Computed values

[DFT-PBEsol] Pd2InO4 (C2/c, No. 15), point defect Zn_In, on 1 of 4 sublattice sites: DOS within ~0.4 eV of EF = 0.421 states/eV per atom
[vdW-DF3-opt1] TaW3SSe7 (P3m1, No. 156), point defect Ta_W⁰ (site 1 of 3), supercell of 36 atoms: DOS within ~0.4 eV of EF = 0.306 states/eV per atom